Simulation summary

When LiMg4V3O12 in I-42d is calculated with r2SCAN shifted to the HSE06 gap, the refractive index at 589 nm (across c) is 2.04 and the refractive index at 589 nm (along c) is 1.96.
When SrCoN3 in C2/m is calculated with r²SCAN (remark: With all its spins parallel, the crystal lies 80 meV per spin above this order in r2SCAN, which is far less than in the model. So its spins don't follow the model, and none of these values can be relied on), the mean field temperature is 952 K, the Curie Weiss temperature is -1000 K, the magnon bandwidth is 281 meV, the fastest magnon speed is 120 km/s and the slowest magnon speed is 9.1 km/s.
When cubic HfPd₃ intermetallic in Pm-3m, #221 is calculated with r²SCAN, the absorption of a small sphere in water (400 to 700 nm) is 5.7 μm²/μm³ and the absorption of a small sphere in water (700 to 1350 nm) is 1.4 μm²/μm³.
We ran r²SCAN on rhombohedral NiAgSn₆ intermetallic in R-3, #148 and found that its unscreened plasma energy of free electrons is 5.49 eV, its least unscreened plasma energy over polarisations is 5.21 eV, its lowest plasmon is 13.03 eV, its plasmonic quality −ε1/ε2 at 633 nm is 0.98, its sunlight absorbed by an opaque piece is 21 % and its daylight through a 10 nm film is 13 %.
When hexagonal ZrTi₅ intermetallic in P-62m, #189 is calculated with r²SCAN, the interband ε2 (3 eV) is 15 and the interband ε2 (5 eV) is 7.4.
We ran r²SCAN on tetragonal La₂Ni₃Zn₅ intermetallic in P-4m2, #115 and found that its plasma frequency is 4.40 eV, its rms Fermi velocity is 5.25 ×10⁵ m/s, its resistivity times mean free path is 15.0 ×10⁻¹⁶ Ω m², its lowest plasma frequency is 1.98 eV, its highest plasma frequency is 5.20 eV and its resistivity times mean free path along best axis is 11.1 ×10⁻¹⁶ Ω m².
We ran r²SCAN on rhombohedral Sc₃ZrNi₄ intermetallic in R-3m, #166 and found that its interband ε2 (3 eV) is 13 and its interband ε2 (5 eV) is 11.
We ran r2SCAN+rVV10 on monoclinic Halon 1301 in P2₁/c, #14 and found that its energy above hull is 86 meV/atom, its cohesive energy is 3.81 eV/atom and its density is 2.95 g/cm³.
When AcCrO4 in I41/amd is calculated with r2SCAN+U, the field gradient Vzz (Cr) is 5.66 ×10²¹ V/m², the field gradient's asymmetry (Cr) is 0.00, the quadrupole coupling size (Cr) is 20.5 MHz, the highest NQR line (Cr) is 10.3 MHz, the field gradient Vzz (Ac) is -4.45 ×10²¹ V/m² and the field gradient's asymmetry (Ac) is 0.00.
When monoclinic Yb₂YSbO₆ in P2₁/c, #14 is calculated with r²SCAN, the calculated band gap is 0.00 eV.
We ran r2SCAN+rVV10 on monoclinic PdRuBr₆ (palladium ruthenium bromide) in C2/m, #12 and found that its mean Bader basin volume (Pd) is 17.7 Å³, its mean Bader basin volume (Ru) is 14.2 Å³ and its mean Bader basin volume (Br) is 31.0 Å³.
When hexagonal RaTiSi₃O₉ in P-6c2, #188 is calculated with r²SCAN, the field gradient Vzz (Si) is 2.96 ×10²¹ V/m² and the field gradient's asymmetry (Si) is 0.53.
When monoclinic Ba₂CuAu₆Sn intermetallic in C2/m, #12 is calculated with r²SCAN, the plasma frequency is 3.56 eV, the rms Fermi velocity is 6.02 ×10⁵ m/s, the resistivity times mean free path is 25.0 ×10⁻¹⁶ Ω m², the lowest plasma frequency is 2.61 eV, the highest plasma frequency is 4.25 eV and the resistivity times mean free path along best axis is 18.3 ×10⁻¹⁶ Ω m².
We ran r2SCAN+rVV10 on monoclinic RbTiPo₂ in C2/c, #15 and found that its distance to the next valence band of its spin is 0.00 eV.
We ran r²SCAN on orthorhombic La₃Ni₉Si₂ (lanthanum nickel silicide) in Immm, #71 and found that its volume is 16.1 Å³ per atom.
When monoclinic Fe₁₃Si₂ (iron silicide) in C2/m, #12 is calculated with r²SCAN, the site moments (Si) is -0.11 μB.
We ran r2SCAN+U on Cs2USeBr5 in I4mm and found that its mean electron effective mass is 6.60 electron masses.
We ran r²SCAN on tetragonal LaAgSbF in P4/nmm, #129 and found that its states at Fermi level with spin-orbit coupling is 0.003 per eV per atom.
When Sc2Rh5AlB2 in P4/mbm is calculated with r²SCAN, the field gradient Vzz (Sc) is -1.87 ×10²¹ V/m², the field gradient's asymmetry (Sc) is 0.67, the quadrupole coupling size (Sc) is 9.93 MHz, the highest NQR line (Sc) is 2.03 MHz, the field gradient Vzz (Al) is 1.36 ×10²¹ V/m² and the field gradient's asymmetry (Al) is 0.00.
We ran r2SCAN+rVV10 on triclinic C₁₃H₈N₃O₇Re in P-1, #2 and found that its mean Bader basin volume (Re) is 13.8 Å³, its mean Bader basin volume (C) is 9.2 Å³, its mean Bader basin volume (O) is 17.8 Å³, its mean Bader basin volume (N) is 12.6 Å³ and its mean Bader basin volume (H) is 4.9 Å³.
We ran r²SCAN on orthorhombic Na₄AuSn intermetallic in Fmmm, #69 and found that its nearest neighbours (Au–Au) is 2.72 Å, its nearest neighbours (Na–Au) is 2.97 Å, its nearest neighbours (Sn–Sn) is 3.00 Å and its nearest neighbours (Na–Na) is 3.13 Å.
We ran r²SCAN on cubic Y₄Ga₁₂Ge (yttrium gallium germanide) in Im-3m, #229 and found that its states at the Fermi level is 0.57 per eV per atom.
When C2H8Cl2CoN4S2 in Cc is calculated with r2SCAN+rVV10, the site moments (Co) is 2.40 μB.
We ran r2SCAN+rVV10 on Ba2YS3 in C2/m and found that its elastic constant (C46) is 18.8 GPa.